Simulation summary

As measured, NiSi (Pnma) has a resistivity of 14 μΩ cm.
Task: estimate the DFT (r2SCAN) result for orthorhombic NiSi (nickel monosilicide) (Pmmn, no. 59).
Answer: resistivity ρ at 300 K 9.6 micro-ohm cm

Q: What does DFT (r2SCAN) give for perovskite LiNiH₃?
A: The resistivity ρ at 300 K is 3.6 micro-ohm cm.

Q: What does PBEsol + spin-orbit coupling give for cubic MgTaRuRh (F-43m, no. 216)?
A: The resistivity ρ at 300 K is 16.0 micro-ohm cm.

Task: estimate the DFT (r2SCAN) result for rhombohedral MgB (R-3m, no. 166).
Answer: resistivity ρ at 300 K 5.8 micro-ohm cm